Computed values

[DFT (LDA)] Ag₉Zn (Pmmm) (remark: doubtful: the k-mesh, or the interpolation on it, may be too coarse): average DOS within approximately ±0.2 eV of the Fermi level = 0.284 states/eV per atom
[r2SCAN+D4] C₂H₈AtN (C2/m): minimum optical phonon frequency ω_min at the Γ point (imaginary modes negative) = 29.79 cm^-1, average high-frequency dielectric constant = 2.960, directionally averaged long-wavelength refractive index = 1.720
[PBEsol+D3(BJ)] Ca₂PbBr₆ (P3̄1m): bulk modulus = 23 GPa
[SevenNet-l3i5 (machine-learned potential)] SnB₂VO₆ (R3̄), -2.4% uniaxial strain parallel to [0001]: V/N = 10.9 Å³/atom
[EAM (force field)] NiAg₂ (C2/m), at a pressure of 16 GPa: V/N = 13.8 Å³/atom
[DFT (r2SCAN)] BaLaFeSbO₆ (Cm): formation enthalpy = -2.52 eV atom⁻¹
[DFT (PBEsol)] LuScTa2O8 (P2): V/N = 12.0 Å³/atom
[vdW-DF3-opt2] Na₂InAlTe₄ (I4̄): CBM effective mass = 0.21 m_e